the study of doping limits (r²SCAN, against HSE06's band edges) run on orthorhombic ZrNbO4F (P222_1, orthorhombic) finished: n-type doping limit below the conduction band minimum = 1.30 eV, p-type pinning level E_pin − E_VBM = 2.33 eV